Calculated properties

r2SCAN+rVV10//rev-vdW-DF2 run on reaction chd* → cyclo[CH2CHCHCHCHCH]* + H* on Ru(0001) precovered with 1.3 PhEt per nm², 1.59 nm² cell, PhEt: ethylbenzene, chd: 1,3-cyclohexadiene (remark: the same calculation in rev-vdW-DF2 missed its lab check on clean surfaces' barriers; the clean surface's cell may differ in width; the top lies below the separated reactants or products) finished: energy of the transition state less that on the clean surface, both relative to the gas = 0.48 eV
optB88-vdW//rev-vdW-DF2 run on reaction HCHO* → HCO* + H* on Rh(111) precovered with 1.3 hfac per nm², 1.57 nm² cell, hfac: hexafluoroacetylacetonate (remark: the same calculation in rev-vdW-DF2 missed its lab check on clean surfaces' barriers; the clean surface's cell may differ in width) finished: energy of the transition state less that on the clean surface, both relative to the gas = -0.09 eV